With OFR2, we obtain for Cu8Ga [I4/mmm] a density of states within about 0.2 eV of the Fermi level of 0.329 states/eV per atom.